Formula & Symmetry & Method & E_form [eV per atom] \\
\hline
HoCu3Cl6 & P31m & r2SCAN & -1.37 \\
MgPt4In4 & R-3m & PBE & -0.52 \\